At the MS-B86bl level, Vac_Rb⁰ in Rb₂TeO₄ in I4/mmm (35-atom cell, chemical potentials of the pure elements) (remark: doubtful: it includes the strain energy of another functional's geometry) shows a formation energy E_f of 3.7 eV.
At the PET-MAD-S 1.6 (machine-learned potential) level, Vac_Ga⁰ in BaCaGa₂Si₂ in P6₃/mmc (36-atom cell, chemical potentials of the pure elements) shows a formation energy E_f of 1.3 eV.
At the MACE-MPA-0+D3(BJ) (machine-learned potential) level, Vac_Au⁰ in a sheet of AuInTe₂ (32-atom cell, chemical potentials of the pure elements) shows a formation energy E_f of -0.1 eV.
According to r²SCAN, a neutral Zr vacancy (site 2 of 3) in Zr6CrN7 in R-3m (42-atom cell, from the pure elements) has a formation energy E_f of 2.8 eV.
According to AM05, Vac_Sn⁰ (3-fold site) in PbSn₂ZnS₄ in Cm (32-atom cell, chemical potentials of the pure elements) (remark: doubtful: it includes the strain energy of another functional's geometry) has a formation energy E_f of 1.5 eV.
According to r²SCAN, B_P⁰ in B₅N₃P₂ in Imm2 (70-atom cell, chemical potentials of the pure elements) has a formation energy E_f of 0.6 eV.
According to SevenNet-0 (machine-learned potential), Vac_Cu⁰ (next to 1 Au, 1 Cu and 6 Sn) in Au₂Cu₃InSn₆ in Cm (36-atom cell, chemical potentials of the pure elements) has a formation energy E_f of 0.2 eV.
At the r2SCAN+D3(BJ) level, Va_Br⁰ (1-fold site) in VS₂N₃Br₂ in P1̄ (32-atom cell, chemical potentials of the pure elements) shows a formation energy E_f of 1.4 eV.
At the r²SCAN level, a neutral Cu-on-Si antisite (next to 6 Cu and 3 Mg) in MgCuSi in P31m (27-atom cell, from the pure elements) shows a formation energy E_f of 0.0 eV.
At the HSE06 level, a neutral V-on-Mn antisite in Mn2V2O7 in P-1 (66-atom cell, from the pure elements) (remark: doubtful: it includes the strain energy of another functional's geometry) shows a formation energy E_f of -1.4 eV.
According to PBEsol, a neutral Pt-on-Cu antisite (next to 3 Au, 3 Cu and 6 Pt) in Pt3Au2Cu4 in C2/m (36-atom cell, from the pure elements) has a formation energy E_f of 0.1 eV.
At the PBEsol level, a neutral Ge-on-Ni antisite (4-fold site) in Ca2AuNi3Ge4 in P-4m2 (30-atom cell, from the pure elements) shows a formation energy E_f of 0.0 eV.
According to HSE06, Vac_La⁰ in BaLa₄FeCu₄O₁₃ in P4/m (46-atom cell, chemical potentials of the pure elements) (remark: doubtful: it includes the strain energy of another functional's geometry) has a formation energy E_f of 9.6 eV.
According to PBEsol, Ni_Si⁰ in CaCoNiSi₂ in I4̄m2 (25-atom cell, chemical potentials of the pure elements) has a formation energy E_f of 1.8 eV.
According to PBEsol, Vac_In⁰ in InGa₃AlN₅ in Imm2 (50-atom cell, chemical potentials of the pure elements) (remark: doubtful: the run may have ended in a false, metastable or unconverged electronic or spin state) has a formation energy E_f of 5.8 eV.
At the r2SCAN+rVV10 level, Sc_Zn⁰ in Sc₄Pd₂NiZn in R3̄m (32-atom cell, chemical potentials of the pure elements) shows a formation energy E_f of 1.8 eV.
At the MS1 level, a neutral Co vacancy in Co2AuSe4 in I41/amd (28-atom cell, from the pure elements) (remark: doubtful: it includes the strain energy of another functional's geometry) shows a formation energy E_f of 2.9 eV.
According to HSE06, Geᵢ⁰ in Ge₅Si₂C₉ in Pm (32-atom cell, chemical potentials of the pure elements) (remark: doubtful: it includes the strain energy of another functional's geometry) has a formation energy E_f of 3.1 eV.
According to r²SCAN, a neutral O interstitial in PdAu in C2/m (36-atom cell, Pd-rich) has a formation energy E_f of 1.2 eV.
At the HSE06 level, Ta_Cu⁰ (site 2 of 2) in KCu₂TaSe₄ in Pm (32-atom cell, chemical potentials of the pure elements) (remark: doubtful: it includes the strain energy of another functional's geometry) shows a formation energy E_f of 1.3 eV.
According to PBEsol, In_Mg⁰ in MgInBr₃ in Pnma (40-atom cell, chemical potentials of the pure elements) (remark: doubtful) has a formation energy E_f of 2.8 eV.
According to HSE06, Vac_F⁰ (site 1 of 2) in Fr₂AsOF₅ in I4mm (36-atom cell, chemical potentials of the pure elements) (remark: doubtful: it includes the strain energy of another functional's geometry) has a formation energy E_f of 4.1 eV.
At the GAM level, Vac_Se⁰ (site 1 of 6) in Ga₃AlTeSe₃ in P3m1 (64-atom cell, chemical potentials of the pure elements) (remark: doubtful: it includes the strain energy of another functional's geometry) shows a formation energy E_f of 2.1 eV.
According to HSE06, Zn_Al⁰ in Mg₃ZnAl₃Ge₂ in P31m (27-atom cell, chemical potentials of the pure elements) (remark: doubtful: it includes the strain energy of another functional's geometry) has a formation energy E_f of -0.1 eV.
At the HSE06 level, a neutral Zn-on-Na antisite (site 1 of 2) in Na2ZnGeO4 in Pc (32-atom cell, from the pure elements) (remark: doubtful: it includes the strain energy of another functional's geometry) shows a formation energy E_f of 2.6 eV.
According to r²SCAN, Vac_Cu⁰ in TaIr₂Cu in P4/mmm (32-atom cell, chemical potentials of the pure elements) has a formation energy E_f of 1.7 eV.
At the PBEsol level, Vac_O⁰ in H₂Cu₃O₂F₄ in P2₁/c (44-atom cell, chemical potentials of the pure elements) (remark: not the ground state) shows a formation energy E_f of 2.6 eV.
According to optB88-vdW, Vac_Zr⁰ (next to 3 Hf, 12 Zn and 1 Zr) in HfZr₃Zn₈ in P3m1 (36-atom cell, chemical potentials of the pure elements) (remark: doubtful: it includes the strain energy of another functional's geometry) has a formation energy E_f of 1.5 eV.
At the r²SCAN level, Ta_Nb⁰ in TaNbCo₃Al₃ in P4mm (32-atom cell, chemical potentials of the pure elements) shows a formation energy E_f of 0.2 eV.
At the HSE06 level, Laᵢ⁰ in La₂Cu₆P₃ in P31m (33-atom cell, chemical potentials of the pure elements) (remark: doubtful: it includes the strain energy of another functional's geometry) shows a formation energy E_f of 4.0 eV.
According to PBEsol, Vac_Ga⁰ in Mn₂ZnGa in P4/mmm (32-atom cell, chemical potentials of the pure elements) has a formation energy E_f of 2.8 eV.
At the MACE-MPA-0 (machine-learned potential) level, a neutral Ga vacancy (site 4 of 4) in In3Ga4AlSb8 in Cm (48-atom cell, from the pure elements) shows a formation energy E_f of 1.6 eV.